PbSn5Se5S (Cm)
functional: HSE
remark: doubtful: it includes the strain energy of another functional's geometry
E_mix (ref. PbSn5Se6 and PbSn5S6, both C2/m): 2.288 meV/atom